{"formula": "O vacancy near the amorphous SiO2/β-Ga2O3(010) interface", "case": "mixed Ga/Si coordination (2 Ga, 1 Si), 0.4 Å inside a-SiO2 from interface 1", "xc": "TASK", "remark": "one site in one model; a metastable level in HSE06; not converged with the cell's size; the same calculation in HSE06 missed its lab check", "transition level above valence band of β-Ga2O3 (+2/+1) [eV]": 2.95, "transition level above valence band of β-Ga2O3 (+1/0) [eV]": 1.87}
{"formula": "C on O's site near the interface of amorphous Al2O3 on β-Ga2O3(-201)", "case": "0.8 Å into β-Ga2O3 from interface 1", "xc": "r²SCAN", "remark": "one site in one model; one charge is only metastable; includes a wider rearrangement of the stack; the same calculation in HSE06 missed its lab check", "transition level above valence band of β-Ga2O3 (+4/+3) [eV]": 3.07}